{"formula": "free-standing single-layer hexagonal BN", "case": "one impact of a neutral 25 eV Ar atom, perpendicular impact aimed 0.08 Å off a top N and 1.38 Å off a top B, slab held at 0 K, depths counted downward from the highest host atom, negative above it", "xc": "r2SCAN molecular dynamics", "remark": "one trajectory, not a mean", "slab kinetic energy at 103 fs [eV]": 12.47, "slab kinetic energy at 144 fs [eV]": 11.59, "slab kinetic energy at 351.3 fs [eV]": 9.89}
{"formula": "amorphous In-Ga-Zn oxide (In:Ga:Zn = 3:1:2)", "case": "O atom (bonded to 1 In and 2 Ga; 2.84 Å from the defect) at an O vacancy holding two H (charge +2; as one H on metal and a hydroxyl; the missing O was bonded to 4 In; nearest metals In at 2.1 Å, In at 2.3 Å, In at 2.3 Å, In at 2.6 Å and Ga at 3.5 Å)", "xc": "r2SCAN", "remark": "such values missed their lab check; a learned potential made the glass", "¹⁷O quadrupole coupling C_Q (eQV_zz/h) [MHz]": 4.93, "quadrupole asymmetry parameter η": 0.29}